First-principles data

According to PBEsol+D3(BJ), ordered AgBr$_{0.5}$I$_{0.5}$Cl in No. 1 has a mean density of states in a window of roughly ±0.4 eV centred on E$_F$ of 0.567 states/eV per atom.
At the r2SCAN meta-GGA level, LaPtNiSn in R3m shows an electron-phonon resistivity at 300 K of 24 micro-ohm cm.
According to HSE06 hybrid DFT, Al$_3$CuAgPt in No. 25 has a calculated energy band gap of 0.0 eV.
At the vdW-DF3-opt1 level, PbGa$_2$Mg$_4$Ba in No. 123 shows a formation energy per atom of -0.3 eV per atom.